Computed values

Formula  Case  Theory  Remark  Bader charge of As (with the core hole, counting its charge) [e]
bare GaAs (110) substrate  surface As atom (bonded to Ga, and to 2 O of the adsorbate; 1.4 Å above the adsorbate-free surface's top heavy atom) beside reacted O3 (split into O2 (on As and Ga) and O (on Ga)), coverage = 0.74/nm2  r²SCAN on r²SCAN+rVV10 geometries  other products may be lower; less sure, as electrons probably drifted into a level that the hole pulls down  0.68